According to r2SCAN+rVV10 with HSE06 band edges, a CaWO4 (001)/hexagonal CdSe (11-20) junction has a valence offset (film less substrate) of -2.81 eV and a conduction offset (film less substrate) of 1.32 eV.
At the r2SCAN+rVV10 with HSE06 band edges level, an YN (100)/c-BN (110) junction shows a valence offset (film less substrate) of 1.34 eV and a conduction offset (film less substrate) of -3.39 eV.
At the r2SCAN+rVV10 with HSE06 band edges level, a SiO2 (110) [I-42d]/tetragonal GeO2 (100) junction shows a valence offset (film less substrate) of -0.43 eV and a conduction offset (film less substrate) of 3.65 eV.
At the r2SCAN+rVV10 with HSE06 band edges level, a BaZnOS (010)/CuAlS2 (101) junction shows a valence offset (film less substrate) of -1.51 eV and a conduction offset (film less substrate) of -1.26 eV.
At the r2SCAN+rVV10 with HSE06 band edges level, a WS2 (0001)/GaAs (110) junction shows a valence offset (film less substrate) of -0.33 eV and a conduction offset (film less substrate) of -0.13 eV.
At the r2SCAN+rVV10 with HSE06 band edges level, a Ge (110)/AgInS2 (110) junction (remark: not checked against measurements) shows a valence offset (film less substrate) of 1.37 eV and a conduction offset (film less substrate) of 0.59 eV.
At the r2SCAN+rVV10 with HSE06 band edges level, a NaCl (100)/Cu2WS4 (001) junction shows a valence offset (film less substrate) of -1.24 eV and a conduction offset (film less substrate) of 3.14 eV.
According to r2SCAN+rVV10 with HSE06 band edges, Pnma Na2S5(110) on Pna21 MgGeN2(010) has a valence offset (film less substrate) of 0.60 eV and a conduction offset (film less substrate) of -0.79 eV.
According to r2SCAN+rVV10 with HSE06 band edges, Cmcm Al2TiO5(010) on P-4m2 InGaP2(100) [zincblende (110)] has a valence offset (film less substrate) of -3.77 eV and a conduction offset (film less substrate) of -0.83 eV.
According to r2SCAN+rVV10 with HSE06 band edges, a cubic LaAlO3 (100)/Na2S5 (011) junction has a valence offset (film less substrate) of -0.21 eV and a conduction offset (film less substrate) of 1.88 eV.
At the r2SCAN+rVV10 with HSE06 band edges level, a K2O (110)/MgPSe3 (0001) junction shows a valence offset (film less substrate) of 1.26 eV and a conduction offset (film less substrate) of 1.47 eV.
At the r2SCAN+rVV10 with HSE06 band edges level, a ScVO4 (101)/AlInAs2 (112) [zincblende (110)] junction shows a valence offset (film less substrate) of -3.44 eV and a conduction offset (film less substrate) of -0.70 eV.